Computed values

compound & symmetry & method & result \\
\hline
KMnH₂Cl₈ & No. 2 & r2SCAN+U+rVV10 & effective mass mn* for electrons 22° away from the a axis 1.6 m_0; effective mass of electrons at an angle of 20° to [1−10] 3.7 m_0 \\
Cr(O₂)F₂ & No. 12 & r2SCAN+rVV10 & electron m* (∥ c) 0.65 m_0; me* along b 3.0 m_0 \\
Cu₂NiBr₈ & No. 2 & r2SCAN+U+rVV10 & effective mass of electrons at an angle of 18° to [1−11] 4.3 m_0; effective mass of electrons at an angle of 21° to [11−1] 7.0 m_0; effective mass of electrons at an angle of 12° to [011] 24 m_0 \\
Ba7Bi(BO3)6 & R-3 & r²SCAN & effective mass of conduction electrons within the a–b plane 24 m_0; electron m* (∥ c) 16 m_0 \\
V3TeBr4Cl3 & P1 & r2SCAN+U+rVV10 & conduction-band effective mass 15° off the ac-plane normal 10 m_0; effective mass mn* for electrons 7° away from the a axis 20 m_0; electron effective mass at 15° from the normal to the ab plane 22 m_0 \\
Mn₂PaNbO₈ & No. 1 & r2SCAN+U & conduction-band effective mass 21° off the ac-plane normal 1.7 m_0; electron effective mass me* at 15° from c 5.4 m_0; effective mass mn* for electrons 20° away from the a axis 11 m_0 \\
Mn₃SiS₂F₆ & No. 5 & r2SCAN+U & electron effective mass me* at 3° from c 0.37 m_0; me* along b 0.88 m_0; electron eff. mass (3° off the (100) normal) 0.99 m_0 \\
Co3Cr3Te2O16 & Cm & r2SCAN+U & me* along b 2.5 m_0; me* along a 3.5 m_0; electron m* (∥ c) 25 m_0 \\
RbKBiF₆ & No. 163 & r²SCAN & effective mass of conduction electrons within the a–b plane 9.8 m_0 \\
Ba₂CoSbO₆ & No. 12 & r2SCAN+U & me* along b 11 m_0 \\
NaMnIBr₂ & No. 11 & r2SCAN+U+rVV10 & me* along b 0.61 m_0 \\
Rb₂CaPd₃F₁₂ & No. 2 & r²SCAN & electron effective mass me* at 3° from c 1.9 m_0; electron eff. mass (14° off the (100) normal) 8.3 m_0 \\
Rb4CmF10 & P-1 & r²SCAN & electron effective mass me* (2° off the b-axis) 14 m_0 \\
RbFe2AuBr8 & P-1 & r2SCAN+U+rVV10 & electron eff. mass (3° off the (100) normal) 12 m_0; electron effective mass me* (3° off the b-axis) 18 m_0 \\
Co(CO3)(O2) & P1 & r2SCAN+U+rVV10 & electron effective mass me* (2° off the b-axis) 8.4 m_0; effective mass mn* for electrons 24° away from the a axis 10 m_0; effective mass of electrons at an angle of 9° to [10−1] 19 m_0 \\
SmVO₃ & No. 14 & r2SCAN+U & electron effective mass at 21° from the normal to the ab plane 4.5 m_0; effective mass of electrons at an angle of 16° to [10−1] 7.0 m_0; me* along b 9.0 m_0 \\